Computed values

Formula	Symmetry	System	Functional	Remark	Result
4H-silicon carbide	P6_3mc, #186	Na-for-Si substitution, 4H polytype, quasicubic silicon site, -3 charge state, without phonon-electron scattering, orientational average	HSE06 (partly with r2SCAN force constants) + T-matrix and Boltzmann transport	the same calculation in r2SCAN missed its lab check on dopants that give free carriers; the defect's scattering is probably a little low; from a small supercell, whose images affect the defect strongly	300 K lattice thermal conductivity at a defect density of 1E17 cm-3 470 W/m-K; κL at room temperature with 1 × 10¹⁸ defects/cm³ 460 W/m-K; κ_lat(300 K) at a defect concentration of 1×10¹⁹ cm⁻³ 395 W/m-K; kph (300 K, defect conc. 1e20 cm⁻³) 235 W/m-K; lattice part of the thermal conductivity at room temperature with 1 × 10²¹ defects per cm³ 101 W/m-K
transition state of the gas-phase protolysis Ni(CH2CHCH2)Cp + HI → NiCpI + CH3CHCH2	-	triplet PES	ωB97X-D3(BJ)	-	magnitude of ν_imag 172 cm-1; Hirshfeld group charge Q of the atoms originating from the first reactant -0.10 e; Nα − Nβ on the first reactant fragment 1.97
gas-phase reaction In(iPr-fmd)3 + NH3 → In(NH2)(iPr-fmd)2 + HiPr-fmd	-	iPr-fmd: N,N'-diisopropylformamidinato	transition-state theory on PBE0-D3(BJ)	not checked against measurements; the saddle lies below the separated products; the barrier from the reactants' complex may be much higher	log10 k_eff (s⁻¹) per molecule at 100 Pa co-reactant pressure and 200 °C 3.0; log10 k_eff (s⁻¹) per molecule at 100 Pa co-reactant pressure and 300 °C 3.6; log10 k_eff (s⁻¹) per molecule at 100 Pa co-reactant pressure and 400 °C 3.6
gas-phase dissociative ionization e⁻ + AsHPh → AsPh⁺ + H + 2 e⁻	-	-	CCSD(T)//ωB97X-D3(BJ)	not checked against measurements	thermochemical onset at 0 K 10.67 eV
hydroxylated m-HfO2(-111) with 2.3 terminal and 2.3 bridging OH groups per nm²	-	band of the Hf-O stretch of OH bonded to Hf (mixed with the torsion of OH bonded to Hf; 2 modes per cell) at the reacting site before the step O-H* + HfI4 → O-HfI3* + HI, cell area 1.3 nm²	r2SCAN+rVV10	such values missed their lab check in r2SCAN+rVV10; less sure, as it couples to atoms that were held	position of the band's lowest-lying mode in the harmonic approximation 518 cm-1; max. harmonic freq. in the band 542 cm-1; band position in the harmonic approximation with the electric vector perpendicular to the surface 541 cm-1; ν̃_harm for in-plane polarised light 529 cm-1
a 2-atom W cluster on monolayer WSe2	-	unreacted with the surface	PBEsol	the same calculation in r2SCAN+rVV10 missed its lab check; rests on an intact structure that is metastable against reacting with the surface	energy of the heaped or upright form less the flat-lying form 0.08 eV
N2H4* → NH2NH* + H* on Rh(111) already carrying 4.0 × 10¹⁴ NH/cm²	-	surface cell area 1.01 nm²	r2SCAN+rVV10//rev-vdW-DF2	the same calculation in rev-vdW-DF2 missed its lab check on clean surfaces' barriers; any barrier to entering the layer is left out; the slab's lower magnetic state isn't used	ETS relative to the gas-phase reactant -0.60 eV
hexagonal NbN (niobium nitride)	P-6m2, #187	interstitial Cu	r²SCAN	not checked against measurements	impurity formation energy of Cu with μ_Cu = E_bulk(Cu) 6.92 eV